* indium(III) arsenide in F-43m, #216, under uniaxial tension along [210], all other stress components relaxed: DFT-r2SCAN bond distance r_In–As (bond with the largest elongation, ε_tensile = 0%) 2.646 Å, bond distance r_In–As (bond with the largest elongation, ε_tensile = 1%) 2.651 Å, bond distance r_In–As (bond with the largest elongation, ε_tensile = 2.5%) 2.660 Å, bond distance r_In–As (bond with the largest elongation, ε_tensile = 5%) 2.678 Å, bond distance r_In–As (bond with the largest elongation, ε_tensile = 7.5%) 2.699 Å, bond distance r_In–As (bond with the largest elongation, ε_tensile = 10%) 2.722 Å